First-principles data

crystal  space group  case  theory  result
Sc4Ga3Si  Pmm2  -  r2SCAN+SOC  density of states within about 0.4 eV of the Fermi level 0.663 states/eV per atom
Sn2GeSi  P21/m  (001) surface, 14.0 Å film, hydrogen-capped  DFT-PBEsol  calculated band gap 0.3 eV